DFT results

Within PBEsol, PtCu₃Al₆ in Pm, monoclinic (-2% uniaxial strain along [001]) is found to have a density of states within about 0.2 eV of the Fermi level of 0.259 states/eV per atom, an energy relative to the unstrained cell of 3.157 meV/atom and a uniaxial stress, positive in tension of -3.438 GPa.
Within GW (G0W0 from PBE), lithium niobite in P6₃/mmc, hexagonal is found to have a calculated smallest direct gap of 2.450 eV.
SiSSe in P3m1, trigonal (+2.25% shear strain between [1-100] and [0001]) was studied in LDA, where its mean electronic relative permittivity equals 8.992 and its long-wavelength refractive index (mean over directions) equals 2.999.
Within SevenNet-0 (machine-learned potential), RuCoPtCu in P4mm, tetragonal is found to have a shear modulus (Hill average) of 52.65 GPa, a Young's modulus (Hill average) of 146.3 GPa, an elastic constant C11 of 346.4 GPa, an elastic constant C12 of 140.3 GPa, an elastic constant C13 of 190.5 GPa and an elastic constant C33 of 257.0 GPa.